First-principles data

1. hcp calcium: r²SCAN (remark: not checked against measurements) ρλ along the a axis at constant λ 17.9 ×10⁻¹⁶ Ω m², c-axis ρ₀λ figure of merit in the constant-mean-free-path approximation 14.1 ×10⁻¹⁶ Ω m², orientation-averaged ρ₀λ figure of merit in the constant-mean-free-path approximation 16.4 ×10⁻¹⁶ Ω m²